DFT results

crystal & case & functional & result \\
\hline
hydroxylated α-cristobalite SiO$_{2}$(101) (single silanols, 4.9 OH/nm²) & reaction B-O-H* + GaMe3 → B-O-GaMe2* + CH4 (next cycle's ligand exchange; following O-H* + BCl3 → O-BCl2* + HCl and then O-BCl2* + H2O → O-BCl(OH)* + HCl and then O-BCl(OH)* + H2O → O-B(OH)2* + HCl; the grafted B is bonded to one O of the surface), cell area 1.63 nm² & r2SCAN+rVV10 & TS bond length of the new H-C bond 1.32 Å; TS bond length of the new Ga-O bond 3.01 Å; TS bond length of the scissile O-H bond 1.34 Å; TS bond length of the scissile Ga-C bond 2.19 Å; TS imaginary frequency (lower bound) 961 1/cm \\
TiN(111) capped by a complete NH layer occupying the next N layer's sites & reaction N-H* + GaMe3 → N-GaMe2* + CH4 (first ligand exchange), 0.93 nm² supercell & r2SCAN+rVV10 & d(H–C) at the TS (bond formed) 1.34 Å; d(Ga–N) at the TS (bond formed) 1.99 Å; d(N–H) at the TS (bond cleaved) 1.37 Å; d(Ga–C) at the TS (bond cleaved) 2.28 Å; lower bound on the TS imaginary frequency 1168 1/cm \\
β-phase Si$_{3}$N$_{4}$(0001) at coverages of 6.0 NH$_{2}$ nm⁻² and 6.0 NH nm⁻² & reaction N-H* + N-Mg(C5H5)* → (N)2Mg* + CpH (later ligand exchange; following N-H* + MgCp2 → N-Mg(C5H5)* + CpH; the grafted Mg is bonded to one N and two NH2 of the surface), cell area 1.50 nm² & r2SCAN+rVV10 & TS bond length of the new H-C bond 1.20 Å; TS bond length of the scissile N-H bond 1.70 Å; Mg-C distance at the transition state (a bond that the reaction breaks, shortest of 5) 2.52 Å; Mg-C distance at the transition state (a bond that the reaction breaks, longest of 5) 3.43 Å; TS imaginary frequency (lower bound) 228 1/cm \\
monoclinic HfO$_{2}$($\bar{1}$11) surface, hydroxylated to 2.3 terminal OH nm⁻² and 2.3 bridging OH nm⁻², with 2.3 H$_{2}$O nm⁻² & reaction O-H* + MgCp2 → O-Mg(C5H5)* + CpH (first ligand exchange), 1.31 nm² supercell & r2SCAN+rVV10 & d(H–C) at the TS (bond formed) 1.44 Å; d(Mg–O) at the TS (bond formed) 1.96 Å; d(O–H) at the TS (bond cleaved) 1.22 Å; TS bond length r(Mg–C), shortest of 5 bonds broken in the reaction 2.38 Å; TS bond length r(Mg–C), longest of 5 bonds broken in the reaction 3.32 Å; lower bound on the TS imaginary frequency 944 1/cm \\
wurtzite ZnO(10$\bar{1}$0) with a hydroxylated surface: terminal OH 3.0 nm⁻², bridging OH 3.0 nm⁻², H$_{2}$O 3.0 nm⁻² & reaction O-H* + InMe3 → O-InMe2* + CH4 (first ligand exchange), 1.34 nm² supercell & r2SCAN+rVV10 & d(H–C) at the TS (bond formed) 1.39 Å; d(In–O) at the TS (bond formed) 2.19 Å; d(O–H) at the TS (bond cleaved) 1.27 Å; d(In–C) at the TS (bond cleaved) 2.40 Å; lower bound on the TS imaginary frequency 1111 1/cm \\